{"compound": "reaction H2* + I* → HI* + H* on Al/Cu-terminated θ-CuAl2(101)", "method": "harmonic transition-state theory on r2SCAN+rVV10//rev-vdW-DF2", "remark": "the same calculation in rev-vdW-DF2 missed its lab check on barriers", "log₁₀(k_1/s⁻¹), forward step, per site with θ = 1 for each adsorbed reactant, T = 200 °C": -3.1, "log₁₀(k_1/s⁻¹), forward step, per site with θ = 1 for each adsorbed reactant, T = 300 °C": -0.9, "log₁₀(k_1/s⁻¹), forward step, per site with θ = 1 for each adsorbed reactant, T = 400 °C": 0.7, "log10 of the reverse reaction rate per site in s⁻¹ at unit coverages and 300 °C": 12.4}
{"compound": "the reaction AlH2(Cp)* → AlH(Cp)* + H* on Al/Ru-terminated RuAl(110)", "method": "harmonic transition-state theory on rev-vdW-DF2", "remark": "this method missed its lab check on barriers; an adsorbate's ring lies on the surface, and has nearly left its metal", "base-10 logarithm of the forward reaction rate constant in s⁻¹ at 200 °C": 12.0, "base-10 logarithm of the forward reaction rate constant in s⁻¹ at 300 °C": 12.2, "base-10 logarithm of the forward reaction rate constant in s⁻¹ at 400 °C": 12.4}
{"compound": "wurtzite ZnO", "system": "potassium-for-zinc substitution, charge state -1, free-carrier scattering neglected, defect concentration 1 × 10²⁰ cm⁻³, T = 300 K, RTA", "method": "PBEsol (partly with r2SCAN force constants) + T-matrix and Boltzmann transport", "remark": "the same calculation in r2SCAN missed its lab check on dopants that give free carriers; the defect's scattering is probably a little low", "ν at 50% cumulative κ_L [THz]": 2.1, "cutoff phonon mean free path for 50% accumulation of κ_lat [nm]": 75}
{"compound": "amorphous InGaZnO4 (cooled at 3 K/ps)", "system": "O atom (bonded to 3 In and 1 Zn; 3.27 Å from the defect) at an O vacancy holding one H (charge -1; as H on metal; the missing O was bonded to 1 In, 1 Ga and 1 Zn; nearest metals Zn at 1.7 Å, In at 2.0 Å, Ga at 2.6 Å, Ga at 3.4 Å and Ga at 3.6 Å)", "method": "r²SCAN", "remark": "not checked against measurements; a learned potential made the glass; metals trap two of the electrons, and in HSE06 such forms are almost never as stable as charge +1; without the cell's charged background, about 0.2 eV higher per unit of positive charge; with the core hole its sign may differ", "O 1s binding energy shift without final-state effects, relative to the O average in the defect-free film [eV]": -0.02, "ΔE_B(O 1s, initial state) with respect to the same site in the defect-free cell [eV]": -0.04}
{"compound": "reaction Mo(CH2CHCH2)Cp(CO)2* → Mo(CH2CHCH2)Cp(CO)* + CO* on Mo(321) precovered with 1.8 (Cp) per nm²", "system": "surface cell area 1.67 nm²", "method": "rev-vdW-DF2", "remark": "this method missed its lab check on clean surfaces' barriers", "apparent activation barrier, referenced to the gas-phase reactant [eV]": -4.67}
{"compound": "2H-MoS₂", "system": "C-vacancy pair (CS–VS), 2H phase, experimental lattice constants, charge state 0, C_3v symmetry", "method": "GGA-PBEsol", "⟨d(C–Mo)⟩ over 3 Mo neighbors of the defect C [Å]": 1.963}
{"compound": "interstitial H at the coincidence interface of C54 TiSi2(001) with N-terminated wurtzite AlN(000-1)", "system": "one solute atom per 0.79 nm², matched at 4:9 surface cells, rotated by 0.1°, AlN strained by 2.5% and 1.9%, with a the shortest axis and c the longest", "method": "r²SCAN", "remark": "not checked against measurements; an idealized interface, with no sites tried inside the AlN", "E_seg at the most stable site, relative to a bulk TiSi₂ interstitial site (negative = bound) [eV]": -0.73}
{"compound": "vitreous Si₂N₂O", "system": "reaction Si-O + CH3OH → Si-OCH3 + H-O of one molecule with one Si-O bond, lowest among the bonds of this kind examined", "method": "r2SCAN on r2SCAN+rVV10 geometries", "remark": "barely checked against measurements; a learned potential made the glass; probably about 0.2 eV too low, to judge by coupled cluster on molecules; the attacked bond doesn't fully break", "energy of the activated complex relative to the free gas and the bare glass [eV]": 0.39}
{"compound": "Na atom dissolved interstitially in amorphous WSi₂", "system": "largest-void insertion with ionic relaxation, mean of the per-site values", "method": "r²SCAN", "remark": "a learned potential made the glass", "Bader charge of Na at its equilibrium site [e]": 0.78, "atoms-in-molecules (AIM) volume of Na at its stable site [Å3]": 7.1, "magnetic moment of Na at rest (not at a saddle point) [μ_B]": 0, "nearest-neighbor distance of Na in the relaxed structure [Å]": 2.64}
{"compound": "the reaction Ta(NH3)(Cp)* → Ta(Cp)* + NH3* on N-terminated ε-TaN(10-11)", "method": "rev-vdW-DF2", "remark": "the barrier may be far too high, as the path may not begin at the reactant's lowest pose", "TS Ta···N distance (bond cleavage) [Å]": 2.98, "abs(ν_imag) at the TS, rigid slab [cm-1]": 80, "net QTAIM charge on the adsorbate in the transition state [e]": 0.73, "ZPE(TS) − ZPE(reactant state) [eV]": 0.05}
{"compound": "Ir self-diffusion along the coincidence interface of Ir(111) with Ti-terminated TiN(111)", "system": "matched at 16:13 surface cells, rotated by 13.9°, TiN strained by 0.8% and 0.8%", "method": "RPBE", "remark": "the same calculation in r2SCAN missed its lab check; an idealized interface; metastable, as the host can rebuild around the defect", "total activation energy for diffusion along [1̄01] [eV]": 3.30, "total activation energy for diffusion along [12̄1] [eV]": 3.30, "change in diffusion activation energy from bulk to boundary (direction of lowest activation energy) [eV]": -0.77}
{"compound": "WO₂(C₂H₅)Cl* → WO₂Cl* + C₂H₅* on W(110)", "method": "harmonic transition-state theory on optB88-vdW//rev-vdW-DF2", "remark": "the same calculation in rev-vdW-DF2 missed its lab check on barriers", "base-10 logarithm of the forward reaction rate constant in s⁻¹ at 200 °C": 6.0, "base-10 logarithm of the forward reaction rate constant in s⁻¹ at 300 °C": 7.2, "base-10 logarithm of the forward reaction rate constant in s⁻¹ at 400 °C": 8.0, "log10 of the reverse reaction rate per site in s⁻¹ at unit coverages and 300 °C": 4.3}
{"compound": "regular Ge-Ge bond with added O near the interface of GeO₂ on Ge(001)", "system": "1.1 angstroms inside the germanium from interface 1", "method": "HSE", "remark": "one site in one model; not checked against measurements", "detachment energy of oxygen as a free atom, with the charge state staying at 0 [eV]": 5.01, "binding energy E_b with respect to a free O atom (E_F at the Ge VBM, E_b > 0 if bound) [eV]": 5.01, "dissociation energy to release a free O atom with the Fermi level at midgap of Ge (positive if bound) [eV]": 5.01, "O binding energy with respect to the isolated atom, Fermi energy at the conduction-band edge of Ge (positive if binding is favourable) [eV]": 5.01}
{"compound": "polar orthorhombic HfO₂", "space_group": "Pca2₁", "system": "vacancy-H pair (V_O–Hᵢ), charge -3, at a 3-fold site of O, C1 symmetry, local vibrational mode: the 2nd highest of 3", "method": "r²SCAN", "remark": "the structure may be metastable in r2SCAN", "fraction of the mode's kinetic energy localized on the defect's H atom": 0.96}
{"compound": "β-Si3N4(0001) with 6.0 NH2 and 6.0 NH per nm²", "system": "reaction Si-N-H* + Si2Cl6 → Si-N-Si(SiCl3)Cl2* + HCl (next cycle's ligand exchange; following N-H* + SiCl4 → N-SiCl3* + HCl and then N-SiCl3* + NH3 → N-SiCl2(NH2)* + HCl and then N-SiCl2(NH2)* + NH3 → N-SiCl(NH2)2* + HCl and then N-SiCl(NH2)2* + NH3 → N-Si(NH2)3* + HCl; the grafted Si is bonded to one NH of the surface; SiCl3 = trichlorosilyl), 1.50 nm² cell", "method": "HSE06-D3(BJ)//r2SCAN+rVV10", "post-reaction slab LUMO (vs. vacuum, any volatile product removed) [eV]": -1.41}
{"compound": "MgZnO2 (Pmc21) with Al on 3.12% of the Zn sites (6.6×10²⁰ cm⁻³)", "system": "ordered alloy, periodic array of neutral dopants, at the undoped r2SCAN lattice, site symmetry m", "method": "r²SCAN", "remark": "not checked against measurements", "mean bond distance between the aluminum atom and its first neighbours [Å]": 1.794, "shortest Al nearest-neighbor distance [Å]": 1.790, "longest Al nearest-neighbor bond length [Å]": 1.797, "deviation of the aluminum position from the ideal site [Å]": 0.00, "⟨d_NN⟩ of the replaced atom in the pure host [Å]": 1.982}
{"compound": "α-cristobalite SiO2(101) with 4.9 single silanols per nm²", "system": "O atom (in C4H12NO3Si; bonded to 2 O) of the adsorbed product of the step O-SiMe2(NMe2)* + O3 → O-SiMe(NMe2)(OOOMe)* (earlier: SiMe2(NMe2)2 binds at O-H and loses NMe2 as HNMe2), coverage 0.61 per nm²", "method": "r2SCAN on r2SCAN+rVV10 geometries", "remark": "the product may have lower forms", "atoms-in-molecules (AIM) charge on O in the ground state [e]": -0.07}
{"compound": "interstitial H near the interface of HfO2 on In-terminated InAs(001)", "system": "1.8 Å into the InAs from interface 1, the upper cation-terminated (001) face of InAs against HfO2, bonded to 1 O at charge +1, bonded to 1 In at charge -1", "method": "HISS", "remark": "one site in one model; one charge is only metastable; its depth differs with its charge; the same calculation in HSE06 missed its lab check", "+1/0 trap level above the InAs valence band edge [eV]": 2.61, "+1/-1 trap level above the InAs valence band edge [eV]": 1.52}
{"compound": "Re(0001) bearing 8.6 terrace F per nm²", "system": "etch step *ReF4 + *F → ReF5(g) (the Re is an adatom, and takes F from the terrace), 1.05 nm² surface cell", "method": "r2SCAN+rVV10", "remark": "the open-shell product is less sure; the reference surface relaxed to a lower form; the surface rearranged as it relaxed", "zero-point correction to the reaction energy to the separated products [eV]": 0.00}
{"compound": "gas-phase dissociative electron attachment e⁻ + PMe2(OiPr) → PMe(OiPr) + CH3⁻", "method": "r2SCAN-D4//ωB97X-D3(BJ)", "remark": "not checked against measurements", "thermochemical reaction threshold ΔE(0 K) [eV]": 2.86}
{"compound": "bare Cu(110)", "system": "band of the rock of CH3 bonded to N (mixed with the antisymmetric N-C stretch of CH3 bonded to N; the 4th highest in wavenumber of 4 such; one mode per cell) at the reacting site after the step SiMe3(NMe2) → SiMe3* + NMe2*, 1.1 nm² cell", "method": "r2SCAN+rVV10", "remark": "not checked against measurements; the product may have lower forms", "infrared intensity I_⊥ (per cell, field perpendicular to the surface plane) [km/mol]": 0.0}
{"compound": "one Ar atom on free-standing graphene with a divacancy whose 4 rim atoms each carry one H", "method": "rev-vdW-DF2 on r2SCAN+rVV10 geometries", "remark": "r2SCAN+rVV10 missed its lab check on the few such cases measured", "adsorption energy at the physisorption minimum (negative for binding) [eV]": -0.120}
{"compound": "clean (100)-oriented TiN surface", "system": "C atom (bonded to 3 H and Al; one of 2 alike) of intact adsorbed AlMe2(OiPr), adsorption density 0.86 nm⁻²", "method": "r2SCAN ΔSCF on r2SCAN+rVV10 geometries", "remark": "not checked against measurements", "initial-state part of the C 1s shift (relative to C bonded to 3 H and Al in gaseous AlMe2(OiPr), after adding the adsorbate-free surface's work function) [eV]": -0.18}
{"compound": "amorphous mixed oxide of indium, gallium and zinc in the atomic proportions 2:3:1", "system": "Zn atom (bonded to 5 O; 2.94 Å from the defect) at an O vacancy (charge 0; the missing O was bonded to 2 In and 2 Ga; nearest metals Ga at 1.6 Å, In at 1.8 Å, In at 2.5 Å, Ga at 2.8 Å and Zn at 2.9 Å)", "method": "HSE06 on r2SCAN geometries", "remark": "such values missed their lab check; a learned potential made the glass", "⁶⁷Zn quadrupole coupling constant (C_Q) [MHz]": -7.9}